DFT results

Task: estimate the ωB97M(2)//PBE0-D3(BJ) result for the gas-phase reaction SiH3(SH) → SiH2 + H2S (remark: not checked against measurements).
Answer: reaction enthalpy at 298 K 275.3 kJ/mol

Task: estimate the transition-state theory on optB88-vdW//r²SCAN+rVV10 result for HfCl4 adsorbed on a full inhibitor layer of butanethiol (bound by BuSH → C4H9S* + ½ H2; 5.6 per nm²), less one molecule per cell, on clean (100)-oriented TiN surface (surface cell area 1.78 nm²) (remark: not checked against measurements; the reference layer relaxed to a lower form; with estimated vibrations).
Answer: log10 of the rate constant of molecular desorption in s⁻¹ (150 °C) 12.5